Ir on Mo's site in free-standing monolayer 2H-MoS2 by HSE06 hybrid DFT => maximum stable defect charge q$_{max}$ 1 e, lowest accessible stable charge state q -1 e
In4AsP3 (P-43m), S on P's site, an ordered alloy by DD-RSH-CAM (remark: this method missed its lab check) => most positive thermodynamically stable charge state 1 e, lower end of the stable charge-state range 0.00 e
wurtzite CdSe, carbon in an interstitial position (C$_{i}$) by DD-RSH-CAM (remark: a lower state may be missing; a charge may not be stable; a further charge may be stable; this method missed its lab check) => most positive thermodynamically stable charge state 4 e
GaAl7N8 (Cm), Zn on Al's site, an ordered alloy, on the 2a site with 4 N neighbours at a mean 1.90 Å by r2SCAN with HSE06 band edges (remark: a further charge may be stable; this method missed its lab check) => most positive thermodynamically stable charge state 0.00 e, lower end of the stable charge-state range -1 e
α-As2Te3 (C2/m), Na on As's site, on the 4i site with 3 Te neighbours at a mean 2.66 Å by HSE06 hybrid DFT (remark: a lower state may be missing; a further charge may be stable; this method missed its lab check) => most positive thermodynamically stable charge state 0.00 e, lower end of the stable charge-state range -2 e
4H-SiC (P6$_3$mc), nickel on the carbon site (Ni$_{C}$), 2a site, CN = 4 (Si), d$_{avg}$ = 1.89 Å by DD-RSH-CAM (remark: this method missed its lab check) => most positive thermodynamically stable charge state 2 e
bixbyite In$_2$O$_3$ (Ia-3), silver on the indium site (Ag$_{In}$), Wyckoff position 24d, coordinated by 6 O at an average distance of 2.19 Å by r2SCAN with HSE06 band edges (remark: the carriers may be the host's own; a charge may not be stable) => most positive thermodynamically stable charge state 2 e
GaAs (gallium arsenide), lithium in an interstitial position (Li$_{i}$) by HSE06 hybrid DFT (remark: a lower state may be missing; this method missed its lab check) => most positive thermodynamically stable charge state 1 e, lower end of the stable charge-state range 0.00 e
zinc-blende GeSi (F-43m), interstitial W by r2SCAN with HSE06 band edges (remark: a lower state may be missing) => most positive thermodynamically stable charge state 1 e, lower end of the stable charge-state range 0.00 e
tetragonal MgF$_2$, aluminum on the magnesium site (Al$_{Mg}$) by r2SCAN with HSE06 band edges (remark: a further charge may be stable; this method missed its lab check) => most positive thermodynamically stable charge state 1 e, lower end of the stable charge-state range 0.00 e
greenockite (CdS), boron on the sulfur site (B$_{S}$) by HSE06 hybrid DFT (remark: a further charge may be stable) => most positive thermodynamically stable charge state 3 e, lower end of the stable charge-state range -1 e
rhombohedral BaTiO3 (R3m), B on Ba's site by HSE06 hybrid DFT (remark: a further charge may be stable; this method missed its lab check) => most positive thermodynamically stable charge state 1 e, lower end of the stable charge-state range 0.00 e
gamma-InSe (R3m), interstitial Mg by r2SCAN+rVV10 with HSE06 band edges (remark: a lower state may be missing; a further charge may be stable) => most positive thermodynamically stable charge state 2 e, lower end of the stable charge-state range 0.00 e
triclinic HfZrO$_4$ (hafnium zirconium oxide) (P-1), copper in an interstitial position (Cu$_{i}$), ordered alloy by r2SCAN with HSE06 band edges (remark: a further charge may be stable; a lower state may be missing) => most positive thermodynamically stable charge state 3 e, lower end of the stable charge-state range -1 e
Na_W in free-standing monolayer 2H-WSe$_2$ by HSE06 hybrid DFT => maximum stable defect charge q$_{max}$ 1 e, lowest accessible stable charge state q -2 e
alpha-Si$_3$N$_4$, bismuth on the silicon site (Bi$_{Si}$), 6c Wyckoff site, 4 N neighbors, mean distance 1.74 Å by HSE06 hybrid DFT (remark: a further charge may be stable; this method missed its lab check) => most positive thermodynamically stable charge state 1 e
ZrSiO4 (I41/amd), In on Zr's site by HSE06 hybrid DFT (remark: a lower state may be missing; a further charge may be stable; not checked against measurements) => most positive thermodynamically stable charge state 1 e, lower end of the stable charge-state range -1 e
B-Ta$_2$O$_5$ (C2/c), tungsten in an interstitial position (W$_{i}$) by DD-RSH-CAM (remark: a lower state may be missing; a further charge may be stable; this method missed its lab check) => most positive thermodynamically stable charge state 6 e, lower end of the stable charge-state range 0.00 e
2H-MoSe$_2$ (P6$_3$/mmc), rhenium on the molybdenum site (Re$_{Mo}$) by HSE06 hybrid DFT => most positive thermodynamically stable charge state 1 e
CuAu-ordered GaAlAs$_2$ (P-4m2), sulfur on the arsenic site (S$_{As}$), ordered alloy by HSE06 hybrid DFT (remark: this method missed its lab check) => most positive thermodynamically stable charge state 1 e, lower end of the stable charge-state range 0.00 e
1T-HfS$_2$, nitrogen on the sulfur site (N$_{S}$) by r2SCAN+rVV10 with HSE06 band edges (remark: a further charge may be stable; this method missed its lab check) => most positive thermodynamically stable charge state 0.00 e, lower end of the stable charge-state range -1 e
cubic Y2O3 (Ia-3), interstitial As by r2SCAN with HSE06 band edges (remark: a lower state may be missing; a further charge may be stable) => most positive thermodynamically stable charge state 5 e, lower end of the stable charge-state range -3 e
Sb adsorbed on a freestanding phosphorene monolayer by HSE06 hybrid DFT => maximum stable defect charge q$_{max}$ 1 e, lowest accessible stable charge state q -1 e
sapphire (Al$_2$O$_3$), niobium on the aluminum site (Nb$_{Al}$) by HSE06 hybrid DFT => most positive thermodynamically stable charge state 2 e, lower end of the stable charge-state range -1 e
Si, titanium in an interstitial position (Ti$_{i}$) by HSE06 hybrid DFT (remark: a lower state may be missing; a charge may not be stable; this method missed its lab check) => most positive thermodynamically stable charge state 2 e
InP (indium phosphide), iodine on the phosphorus site (I$_{P}$) by HSE06 hybrid DFT => most positive thermodynamically stable charge state 2 e, lower end of the stable charge-state range 0.00 e
zinc-blende AlP (F-43m), chlorine on the phosphorus site (Cl$_{P}$) by r2SCAN with HSE06 band edges => most positive thermodynamically stable charge state 2 e, lower end of the stable charge-state range 0.00 e
HfSiO4 (I41/amd), interstitial F by DD-RSH-CAM (remark: a lower state may be missing; the guest may have taken a host atom's site; this method missed its lab check) => most positive thermodynamically stable charge state 3 e
β-Ga$_2$O$_3$, tantalum on the gallium site (Ta$_{Ga}$), Wyckoff position 4i, 6-fold coordinated by O, average bond length 2.00 Å by r2SCAN with HSE06 band edges (remark: a lower state may be missing; a further charge may be stable) => most positive thermodynamically stable charge state 2 e, lower end of the stable charge-state range 0.00 e
polar orthorhombic HfO$_2$ (Pca2$_1$), lithium on the hafnium site (Li$_{Hf}$) by r2SCAN with HSE06 band edges => most positive thermodynamically stable charge state 1 e, lower end of the stable charge-state range -3 e
orthorhombic N2 O1 Si2 (Cmc2$_1$), tantalum in an interstitial position (Ta$_{i}$) by r2SCAN with HSE06 band edges (remark: a lower state may be missing; a charge may not be stable; the carriers may be the host's own; a further charge may be stable) => most positive thermodynamically stable charge state 4 e
cubic Dy$_2$O$_3$ (dysprosium oxide) (Ia-3), copper in an interstitial position (Cu$_{i}$) by DD-RSH-CAM (remark: a lower state may be missing; the carriers may be the host's own; a further charge may be stable; this method missed its lab check) => most positive thermodynamically stable charge state 3 e